Simulation summary

r²SCAN+SOC run on (110)-oriented Al1 Li2 Pt1 surface [F-43m, #216], 8.5-Å-thick slab finished: surface energy γ = 1.13 J m-2